r²SCAN run on ZnBe3Te4 (P-43m, #215) finished: mass density = 5.19 g/cm3, energy relative to the most stable decomposition products = 17 meV atom⁻¹, atomization energy per atom = 3.22 eV per atom
r²SCAN run on La3BiS6 (R-3, #148) finished: mass density = 4.56 g/cm3, energy relative to the most stable decomposition products = 45 meV atom⁻¹, atomization energy per atom = 5.13 eV per atom
r²SCAN+rVV10 run on NpPt4Ag (F-43m) finished: mass density = 17.65 g/cm3, energy relative to the most stable decomposition products = -47 meV atom⁻¹, atomization energy per atom = 6.08 eV per atom, total DOS at the Fermi energy = 0.45 per eV per atom
r²SCAN+rVV10 run on PdIn6Sn2 (C2, #5) finished: mass density = 7.53 g/cm3, energy relative to the most stable decomposition products = 53 meV atom⁻¹, atomization energy per atom = 3.15 eV per atom, total DOS at the Fermi energy = 0.39 per eV per atom
r²SCAN+U run on La4MgMo2O12 (P-1, #2) finished: mass density = 6.17 g/cm3, energy relative to the most stable decomposition products = 47 meV atom⁻¹
r²SCAN run on Ho2Tm2Co3 (R-3m, #166) finished: mass density = 9.86 g/cm3, energy relative to the most stable decomposition products = 76 meV atom⁻¹, total DOS at the Fermi energy = 0.31 per eV per atom
r²SCAN run on K2V3O8 fresnoite finished: mass density = 2.88 g/cm3, energy relative to the most stable decomposition products = -11 meV atom⁻¹, atomization energy per atom = 5.54 eV per atom
GGA-PBEsol run on ZnAlSbTe (Pca21, #29) finished: mass density = 4.98 g/cm3, energy relative to the most stable decomposition products = 14 meV atom⁻¹
r²SCAN run on HfZr2Ge2 (P4/mbm, #127) finished: mass density = 8.73 g/cm3, energy relative to the most stable decomposition products = -6 meV atom⁻¹, atomization energy per atom = 5.96 eV per atom, total DOS at the Fermi energy = 0.72 per eV per atom
r²SCAN run on Er3AlC (Pm-3m, #221) finished: mass density = 8.09 g/cm3, energy relative to the most stable decomposition products = -92 meV atom⁻¹, total DOS at the Fermi energy = 0.09 per eV per atom
r²SCAN run on CdRh2O4 (Fd-3m) finished: mass density = 7.46 g/cm3, energy relative to the most stable decomposition products = -53 meV atom⁻¹, atomization energy per atom = 4.36 eV per atom
r²SCAN run on ScRuGe (P-62m, #189) finished: mass density = 7.52 g/cm3, energy relative to the most stable decomposition products = -119 meV atom⁻¹, atomization energy per atom = 5.58 eV per atom, total DOS at the Fermi energy = 0.28 per eV per atom
r²SCAN run on YRuB2 (Pnma) finished: mass density = 7.06 g/cm3, energy relative to the most stable decomposition products = 2 meV atom⁻¹, atomization energy per atom = 6.35 eV per atom, total DOS at the Fermi energy = 0.63 per eV per atom
r²SCAN run on Y3Mg2Pd3 (P63/mcm, #193) finished: mass density = 6.07 g/cm3, energy relative to the most stable decomposition products = 19 meV atom⁻¹, atomization energy per atom = 4.24 eV per atom, total DOS at the Fermi energy = 0.70 per eV per atom
r²SCAN run on TcIr3 (P63/mmc, #194) finished: mass density = 19.82 g/cm3, energy relative to the most stable decomposition products = 23 meV atom⁻¹, atomization energy per atom = 7.06 eV per atom, total DOS at the Fermi energy = 0.90 per eV per atom
GGA-PBEsol run on Ba2Ni3N2 (Aea2, #41) finished: mass density = 6.05 g/cm3, energy relative to the most stable decomposition products = 0 meV atom⁻¹, total DOS at the Fermi energy = 0.75 per eV per atom
r²SCAN run on NiAl2 (I4/mmm, #139) finished: mass density = 4.19 g/cm3, energy relative to the most stable decomposition products = 59 meV atom⁻¹, atomization energy per atom = 4.42 eV per atom, total DOS at the Fermi energy = 0.37 per eV per atom
r²SCAN run on CaLa3Ir8 (R3m) finished: mass density = 14.71 g/cm3, energy relative to the most stable decomposition products = 5 meV atom⁻¹, atomization energy per atom = 6.61 eV per atom, total DOS at the Fermi energy = 0.82 per eV per atom
r²SCAN run on pyrite-type NiAs2 finished: mass density = 7.29 g/cm3, energy relative to the most stable decomposition products = 18 meV atom⁻¹, atomization energy per atom = 3.73 eV per atom, total DOS at the Fermi energy = 0.22 per eV per atom [experiment: density 7.24 g/cm³ (pyrite, 298 K)]
r²SCAN run on Ni9SiSb2 (P4/mmm, #123) finished: mass density = 9.34 g/cm3, energy relative to the most stable decomposition products = 40 meV atom⁻¹, atomization energy per atom = 4.49 eV per atom, total DOS at the Fermi energy = 0.64 per eV per atom
r²SCAN run on Y3AuAl3 (Cmcm) finished: mass density = 5.59 g/cm3, energy relative to the most stable decomposition products = 67 meV atom⁻¹, atomization energy per atom = 4.39 eV per atom, total DOS at the Fermi energy = 0.68 per eV per atom
r²SCAN run on Ir3Cu (Pm-3m, #221) finished: mass density = 19.36 g/cm3, energy relative to the most stable decomposition products = 217 meV atom⁻¹, atomization energy per atom = 6.10 eV per atom, total DOS at the Fermi energy = 1.33 per eV per atom
r²SCAN run on Y4CdIn3 (P4/mmm, #123) finished: mass density = 6.40 g/cm3, energy relative to the most stable decomposition products = 19 meV atom⁻¹, total DOS at the Fermi energy = 0.54 per eV per atom
r²SCAN run on T2-MgAl2C2 finished: mass density = 2.98 g/cm3, energy relative to the most stable decomposition products = -35 meV atom⁻¹, atomization energy per atom = 5.01 eV per atom